Simulation summary

- caesium hexafluorotitanate in Fm-3m, #225: B3PW91 strong-absorption onset (α = 10 μm⁻¹) 7.661 eV, reflectance (589 nm) 3.948 %, n(589 nm) 1.496, imaginary part of the refractive index at 589 nm 0.000, n(193 nm) 1.667, imaginary part of the refractive index at 193 nm 0.000
- Na2PbOTe in P4/mmm, #123: DFT-r2SCAN strong-absorption onset (α = 10 μm⁻¹) 1.024 eV, reflectance (589 nm) 37.31 %, n(589 nm) 3.799, imaginary part of the refractive index at 589 nm 1.099, n(193 nm) 1.618, imaginary part of the refractive index at 193 nm 1.326